Simulation summary

[LAK ΔSCF on r2SCAN geometries] a-InGaZnO₄, O atom (neighbours Zn at 1.91 Å (which has 4 O), Zn at 2.06 Å (5 O), In at 2.15 Å (5 O), In at 2.35 Å (6 O); 1.79 Å from the defect) at an O vacancy (charge +2; the missing O was bonded to 1 In, 1 Ga and 1 Zn; nearest metals In at 2.1 Å, Ga at 2.3 Å, Zn at 2.4 Å, In at 3.0 Å and In at 3.4 Å) (remark: not checked against measurements; a learned potential made the glass; without the cell's charged background, about 0.2 eV higher per unit of positive charge): O 1s core-level shift (CLS) from the mean O binding energy in the pristine film = 0.38 eV